DFT results

Sc6Pt5Ge (space group P2/m, monoclinic); r²SCAN; shear modulus: 33 GPa; Young's modulus: 93 GPa
silver sulfide(010) surface (space group Cmcm, orthorhombic); r²SCAN (remark: on (010), next to Ag and S); energy of H2's fragments side by side in r2SCAN: 1.13 eV